formula & space group & case & method & remark & result \\
\hline
CdI2-type silicon disulfide & - & (0001)-plane biaxial strain: +3% & DFT-LDA & - & lowest optical phonon at the zone centre (negative if imaginary) 233.5 cm⁻¹ \\
Na2PdO2 & R-3m & - & r2SCAN meta-GGA & - & lowest optical phonon at the zone centre (negative if imaginary) 118.2 cm⁻¹ \\
RbGaGeBr6 & P312 & on the lattice of RbScGeBr6 & DFT (PBEsol) & - & mean electronic relative permittivity 3.693; long-wavelength refractive index (mean over directions) 1.922 \\
CaH$_4$O$_2$Br$_2$ & C2/m, No. 12 & - & vdW-DF-cx & without LO-TO splitting & highest zone-center phonon frequency 3334 cm⁻¹ \\
Mg$_2$ZnN$_2$ & I4/mmm, No. 139 & pressure: 12 GPa & LC-ωPBE & - & calculated band gap 5.99 eV \\
defect chalcopyrite mercury indium selenide & - & - & PET-OMAD-S (machine-learned potential) & - & formation energy -0.44 eV per atom \\
ordered SnZnSe$_{1.5}$Te$_{0.5}$ & C2, No. 5 & - & HSE06 hybrid DFT & doubtful: it relaxed to a cell whose proportions differ from the given one's by over 8% & volume 27.9 Å³ per atom \\
Sr$_2$Fe$_2$OSe$_2$F$_2$ & I4/mmm, No. 139 & pressure: 8 GPa & r2SCAN meta-GGA & doubtful: two programs disagree under PBEsol & net magnetic moment 0.89 μB per atom \\